Calculated properties

Within r²SCAN+rVV10, the reaction O-H* + RuCpEt(CO)2 → O-Ru(C5H5)(CO)2* + C2H6 (RuCpEt(CO)2 = dicarbonyl(cyclopentadienyl)(ethyl)ruthenium) at a full inhibitor layer of acetic acid (bound by AcOH + OH* → C2H3O2* + H2O; 3.4 per nm²) on amorphous SiO2 with 4.1 OH per nm² (1.45 nm² cell) (remark: a spectator ligand has slipped on or left its metal; an unconfirmed saddle; one patch of a glass that a learned potential made; the slab has a lower form) is found to have a TS bond length of the reacting H–C pair of 1.51 Å, a TS bond length of the reacting Ru–O pair of 2.25 Å, a TS bond length of the reacting O–H pair of 1.18 Å and a TS bond length of the reacting Ru–C pair of 2.31 Å.
Within transition-state theory on optB88-vdW//r²SCAN+rVV10, tricarbonyl(trimethylenemethane)ruthenium adsorbed on a full inhibitor layer of isopropanol (bound by iPrOH → C3H7O* + ½ H2; 5.0 per nm²) on pristine (100) surface of TiN (lateral cell area 1.78 nm², under 10 Pa of gas) (remark: not checked against measurements; with estimated vibrations) is found to have a log10 of the equilibrium fractional coverage by the intact molecule at 250 °C, ignoring reactions of -9.0.